pristine TiN(100), reaction MoCl5 → MoCl4* + Cl* at a full inhibitor layer of ethanol (bound by EtOH → C2H5O* + ½ H2; 6.7 per nm²), 1.78 nm² cell by rev-vdW-DF2//r2SCAN+rVV10 (remark: not checked against measurements; an unconfirmed saddle; the adsorbed precursor is ionized, so this holds only at about one per cell) => activation barrier (from the adsorbed state) 1.18 eV
wurtzite GaN (P63mc), vacancy of Ga, net spin 1 μB at charge -2 and 0 μB at charge -3 by HISS => mass-weighted displacement ΔQ between the charge states (-2/-3) 1.69 amu^½ Å, largest displacement of an atom between the charge states (-2/-3) 0.11 Å
encounter complex of RhCl(CO)<sub>2</sub> and (CH<sub>3</sub>)<sub>3</sub>CNH<sub>2</sub> in the gas-phase protolysis yielding Rh((CH<sub>3</sub>)<sub>3</sub>CNH)(CO)<sub>2</sub> and HCl, singlet by r2SCAN-D4//ωB97X-D3(BJ) (remark: not checked against measurements) => enthalpy at 298 K relative to the separated reactants -172.1 kJ/mol
Cl on O's site in amorphous In-Ga-Zn oxide (In:Ga:Zn = 4:1:1), at an O site originally bonded to In at 2.11 Å, In at 2.11 Å, In at 2.11 Å by HSE06 (relaxed in HSE06) (remark: a learned potential made the glass; not checked against measurements; one site in one model; may include the glass's own relaxation) => transition level below conduction band (+1/-1) -0.72 eV
clean platinum (111) surface, MoO2Br2 adsorbed, 1.07 nm² cell by transition-state theory on rev-vdW-DF2//r2SCAN+rVV10 (remark: this method missed its lab check on desorption; its electronic state is in doubt; the adsorbed molecule has a nearly broken bond) => Arrhenius activation energy of molecular desorption (250 °C) 1.48 eV, log10 of the rate constant of molecular desorption in s⁻¹ (150 °C) 0.0, log10 of the rate constant of molecular desorption in s⁻¹ (250 °C) 3.4, log10 of the rate constant of molecular desorption in s⁻¹ (350 °C) 5.7, log10 of the rate constant of molecular desorption in s⁻¹ (450 °C) 7.3
protonolysis reaction RhCl3(g) + N2H4(g) → Rh(NH2NH)Cl2(g) + HCl(g) by PW6B95-D3(BJ)//ωB97X-D3(BJ) (remark: the same calculation in ωB97M-V missed its lab check on activation energies; the saddle lies below the separated products; a ground state's spin is unsure) => activation enthalpy at 298 K (from separated reactants, singlet path) -141.3 kJ/mol
neutral He atom interacting with a neutral Ti atom in vacuum, lowest electronic state found, head-on collision, by centre-of-mass energy by scalar-relativistic CCSD(T) (remark: not checked against measurements) => distance of closest approach (at 1000 eV) 0.2102 Å, distance of closest approach (at 3000 eV) 0.1082 Å
3.4 O atoms per nm² between two CsCl-type NiAl(110) crystals, listed from the bottom up, close-packed rows parallel by r2SCAN meta-GGA (remark: this method missed its lab check; an idealized interface; it has moments that may be an artifact) => work of separation (at the weakest cut) 2.88 J/m²